a-In-Zn-O (cation ratio In:Zn = 2:1), In atom (bonded to 5 O at 2.08 to 2.16 Å), defect-free, quenched sample 7 by DFT (r2SCAN) (remark: such values missed their lab check, which had only other elements; a learned potential made the glass) -> QCC C_Q for In-115 -76 MHz, ηQ 0.78
am-In2O3, In atom (bonded to 5 O; 2.84 Å from the defect) at interstitial H (charge -1; as a hydroxyl; nearest metals In at 2.5 Å, In at 2.7 Å, In at 2.8 Å, In at 2.9 Å and In at 2.9 Å) by HSE06 on r2SCAN geometries (remark: such values missed their lab check, which had only other elements; a learned potential made the glass; it may ionize in a larger cell; metals trap two of the electrons, and in HSE06 such forms are almost never as stable as charge +1; includes a lasting rearrangement of the glass) -> QCC C_Q for In-115 -168 MHz
a-In-Zn-O (cation ratio In:Zn = 5:1), In atom (bonded to 6 O; 3.78 Å from the defect) at an O vacancy (charge 0; the missing O was bonded to 4 In; nearest metals In at 1.9 Å, In at 1.9 Å, In at 2.3 Å, In at 2.4 Å and In at 3.8 Å) by HSE06 on r2SCAN geometries (remark: such values missed their lab check, which had only other elements; a learned potential made the glass; it may ionize in a larger cell; the sign means little, as η is near 1) -> QCC C_Q for In-115 -164 MHz
a-InGaZnO (In:Ga:Zn = 3:2:1), In atom (bonded to 5 O at 2.12 to 2.37 Å), defect-free, quenched sample 6 by DFT (r2SCAN) (remark: such values missed their lab check, which had only other elements; a learned potential made the glass; the sign means little, as η is near 1) -> QCC C_Q for In-115 -170 MHz, ηQ 0.98
a-InGaZnO (In:Ga:Zn = 10:1:1), In atom (bonded to 6 O at 2.08 to 2.35 Å), defect-free, quenched sample 6 by HSE06 on r2SCAN geometries (remark: such values missed their lab check, which had only other elements; a learned potential made the glass; the sign means little, as η is near 1) -> QCC C_Q for In-115 -221 MHz
a-In-Ga-O (cation ratio In:Ga = 2:1), In atom (bonded to 6 O at 2.10 to 2.38 Å), defect-free, quenched sample 4 by HSE06 on r2SCAN geometries (remark: such values missed their lab check, which had only other elements; a learned potential made the glass) -> QCC C_Q for In-115 -177 MHz
a-InGaZnO (In:Ga:Zn = 3:1:1), In atom (bonded to 4 O; to 5 O without the defect; 2.37 Å from the defect) at an O vacancy (charge +2; the missing O was bonded to 2 In and 2 Zn; nearest metals Zn at 2.1 Å, In at 2.2 Å, In at 2.4 Å, Zn at 3.1 Å and In at 3.8 Å) by HSE06 on r2SCAN geometries (remark: such values missed their lab check, which had only other elements; a learned potential made the glass) -> QCC C_Q for In-115 -337 MHz